{"compound": "CuCdAlS3", "space_group": "Cm", "system": "neutral Al antisite on the Cu site, 36-atom supercell, elemental reference states", "method": "DFT-LDA", "remark": "doubtful: it includes the strain energy of another functional's geometry", "defect formation energy [eV]": 1.66}
{"compound": "Sc3SiS2", "space_group": "Immm", "system": "neutral Si antisite on the S site, 30-atom supercell, elemental reference states", "method": "r2SCAN meta-GGA", "defect formation energy [eV]": 3.09}
{"compound": "ordered Cd0.8Hg0.2S0.6Te0.4", "space_group": "Cm", "system": "neutral Cd vacancy (next to 3 S and 1 Te), 30-atom supercell, elemental reference states", "method": "MS-PBEl", "remark": "doubtful: it includes the strain energy of another functional's geometry", "defect formation energy [eV]": 2.93}
{"compound": "Y3Cu2Al", "space_group": "P4/mmm", "system": "neutral Cu-on-Al antisite, 24-atom cell, from the pure elements", "method": "SevenNet-0 (machine-learned potential)", "defect formation energy [eV]": 0.57}
{"compound": "HfPd14Ag", "space_group": "P4/mmm", "system": "neutral Pd vacancy (site 1 of 5), 32-atom supercell, elemental reference states", "method": "DFT (PBEsol)", "defect formation energy [eV]": 1.75}
{"compound": "Ba8Sr6Ir", "space_group": "R-3", "system": "neutral C interstitial, 30-atom supercell, elemental reference states", "method": "rev-vdW-DF2", "remark": "doubtful: it includes the strain energy of another functional's geometry", "defect formation energy [eV]": 1.16}
{"compound": "CsRbTe3", "space_group": "Cc", "system": "neutral Te vacancy (site 3 of 3), 30-atom supercell, elemental reference states", "method": "DFT (PBEsol)", "defect formation energy [eV]": 0.56}
{"compound": "CsRbHgTe", "space_group": "F-43m", "system": "neutral Rb-on-Cs antisite, 32-atom cell, from the pure elements", "method": "DFT (PBEsol)", "defect formation energy [eV]": 0.05}
{"compound": "ordered Sn0.125Ge0.875Se0.875Te0.125", "space_group": "Pm", "system": "neutral Ge antisite on the Se site (site 2 of 7), 32-atom supercell, elemental reference states", "method": "OFR2", "remark": "doubtful: it includes the strain energy of another functional's geometry", "defect formation energy [eV]": 2.11}
{"compound": "Ruddlesden-Popper SrGd2Al2O7", "system": "neutral Gd antisite on the Sr site, 48-atom supercell, elemental reference states", "method": "SevenNet-0+D3(BJ) (machine-learned potential)", "defect formation energy [eV]": -0.34}
{"compound": "NaBH3", "space_group": "P-1", "system": "neutral H vacancy (site 3 of 3), 60-atom supercell, elemental reference states", "method": "HSE06 hybrid DFT", "defect formation energy [eV]": 1.86}
{"compound": "Cs2Li3GaO4", "space_group": "Ibam", "system": "neutral Ga antisite on the Li site (site 1 of 2), 40-atom supercell, elemental reference states", "method": "mBEEF", "remark": "doubtful: it includes the strain energy of another functional's geometry", "defect formation energy [eV]": 4.26}
{"compound": "Bi2Sb4Se4Te5", "space_group": "P1", "system": "neutral Se antisite on the Sb site (site 2 of 4), 30-atom supercell, elemental reference states", "method": "N12", "remark": "doubtful: it includes the strain energy of another functional's geometry", "defect formation energy [eV]": 1.12}
{"compound": "NbSi3C4", "space_group": "Pm", "system": "neutral F interstitial, 32-atom supercell, elemental reference states", "method": "r2SCAN meta-GGA", "defect formation energy [eV]": -0.27}
{"compound": "Hf2TiVO8", "space_group": "Pmmm", "system": "neutral Hf vacancy (site 2 of 2), 36-atom cell, from the pure elements", "method": "r2SCAN+D3(BJ)-ATM", "defect formation energy [eV]": 12.62}
{"compound": "PdGaO2", "space_group": "P63/mmc", "system": "neutral H interstitial, 32-atom cell, from the pure elements", "method": "DFT (PBEsol)", "defect formation energy [eV]": -0.32}